Computed values

With r²SCAN, we obtain for the (110) surface plane of α-PbO2-type ZnF₂ a surface energy per unit area of 0.62 J/m^2.